DFT results

r2SCAN+U run on triclinic BiMnO(AsO4) (space group P-1), (100) surface plane, BiO-terminated, with O beneath, from the bulk band edges finished: ionisation energy = 5.0 eV
r2SCAN+U run on tetragonal MnSnGeO6(101) slab (space group P42nm), O-terminated, with MnO beneath, from the bulk band edges finished: ionisation energy = 7.7 eV
r2SCAN run on monoclinic trihafnium tetranitride(001) slab (space group C2/m), N-terminated, with Hf beneath, from the bulk band edges finished: ionisation energy = 5.3 eV
HSE06 run on alpha-dizirconium oxide phosphate(20-1) slab (space group C2/m), O-terminated, with O and P beneath, from the bulk band edges finished: ionisation energy = 9.0 eV
HSE06 run on orthorhombic C6H2Cl4InN2S4(110) slab (space group Cmcm), terminated by Cl (out of N2H2Cl), with 2 Cl (out of S2Cl2), In, 2 S (out of S2Cl2), N2H2 (out of N2H2Cl) and C4Cl beneath, from the bulk band edges finished: ionisation energy = 6.9 eV
HSE06 run on hexagonal tungsten silicide(0001) slab, WSi2-terminated, with WSi2 beneath, from the bulk band edges finished: ionisation energy = 3.9 eV
r2SCAN run on orthorhombic Ca3MgO4(001) slab (space group Pmmm), terminated by a half-occupied layer of CaO, with Ca beneath, from the bulk band edges finished: ionisation energy = 4.3 eV
HSE06 run on Ba2Sc2O5 (space group Pbam), (100) surface, ending in O over BaSc and O, from the bulk band edges finished: ionisation energy = 4.8 eV
HSE06 run on monoclinic Ag2SiS3(010) slab (space group P21/c), Ag-terminated, with S, a half-occupied layer of S, S, Si and Ag beneath, from the bulk band edges finished: ionisation energy = 6.3 eV
HSE06 run on stannite Ag2CdSnSe4(103) slab, Se-terminated, with Sn beneath, from the bulk band edges finished: ionisation energy = 5.9 eV
r2SCAN+rVV10 run on Sr2GeSe2S2 (space group Ama2), (100) surface, ending in half a plane of Sr over Se, from the bulk band edges finished: ionisation energy = 5.0 eV
r2SCAN run on trigonal SrRh2O6(10-10) slab (space group P-31m), terminated by a half-occupied layer of SrO2, with Rh beneath, from the bulk band edges finished: ionisation energy = 5.1 eV
HSE06 run on orthorhombic MgZnSe2(010) slab (space group Pmn21), ZnSe-terminated, with MgSe beneath, from the bulk band edges finished: ionisation energy = 6.8 eV
HSE06 run on trigonal Al4Cr2O9(01-11) slab (space group P-3c1), terminated by a half-occupied layer of O, with Al, a half-occupied layer of O and O beneath, from the bulk band edges finished: ionisation energy = 7.2 eV
HSE06 run on orthorhombic Ba2ZnS3(001) slab (space group Pnma), Ba-terminated, with S beneath, from the bulk band edges finished: ionisation energy = 3.7 eV
HSE06 run on orthorhombic RbBaMnO4(210) slab (space group Pnma), O-terminated, with O beneath, from the bulk band edges finished: ionisation energy = 6.0 eV